First-principles data

Compound  System  Theory  Isotropic ¹³C hyperfine coupling constant [MHz]  ¹³C anisotropic hyperfine parameter b (A∥ = a + 2b) [MHz]  Integrated spin magnetization in the atom's Voronoi volume [electrons]
cubic diamond (carbon)  vacancy–Si defect pair (V_C–Si_C), charge 0, spin 1, about D3d symmetry, nucleus: C with 4 C at 1.52 to 1.55 Å, 1.52 Å from the atom with the most spin, mean of 12 alike  DD-PBE0 on HSE06 geometries  -2.25  1.02  0.010